Simulation summary

| Compound | Space group | System | Theory | Calculated band gap [eV] | experiment |
|---|---|---|---|---|---|
| Al4AsS3 | I4/mmm | +3.6% uniaxial strain along [001] | HSE | 0.00 | - |
| HgZn2TeSe2 | Imm2 | - | r2SCAN+D4+SOC | 0.42 | - |
| Ti5In | P-62m | +1% biaxial strain in the (0001) plane, other dimensions held | HSE | 0.00 | - |
| ZrTa3C4 | Cmmm | - | HSE | 0.00 | - |
| 2H-SnS2 | P-3m1 | - | mTASK | 2.47 | band gap = 2.2 eV (n-type) |
| TiNi2Al | P63/mmc | - | HSE | 0.00 | TiNi2Al (Heusler, Fm-3m): band gap = 0 eV (a metal, no gap) |
| CaLa3 | P-6m2 | on the lattice of CaY3 | HSE12s | 0.00 | - |
| Ca3Ga2O6 | I4/mmm | at 6 GPa | AM05 | 1.87 | - |
| VRuIr2O8 | Immm | - | r²SCAN | 0.00 | - |
| La2IrRh | Fm-3m | - | HSE | 0.00 | - |
| In2NP | R3m | - | HSE | 0.00 | - |
| ZrHf3C4 | Pmmm | - | GGA-PBEsol | 0.00 | - |